Simulation summary

PBEsol predicts that Y2In3AlN6 (space group Cm) (on the lattice of Y2Sc3AlN6) (remark: doubtful) has a hole effective mass (harmonic mean over directions) of 0.295 mₑ.